rutile-type silicon dioxide, -1% [100] uniaxial strain
functional: mBEEF
E_strain: 0.967 meV/atom
longitudinal stress in uniaxial tension (+) or compression (−): -3.502 GPa

CaMgTe2 (space group R-3m), -1.2% biaxial strain in the (0001) plane
functional: DFT (r2SCAN)
E_strain: 2.401 meV/atom
mean in-plane normal stress in the tension-positive convention: -1.092 GPa

LiYS2 (space group I41/amd), +1.6% biaxial strain in (001), no Poisson relaxation
functional: DFT-PBEsol
E_strain: 5.897 meV/atom
mean in-plane normal stress in the tension-positive convention: 2.840 GPa

LuScTe2BrCl (space group Pmm2), (001)-plane biaxial strain: +3%
functional: DFT (LDA)
E_strain: 15.45 meV/atom
mean in-plane normal stress in the tension-positive convention: 2.834 GPa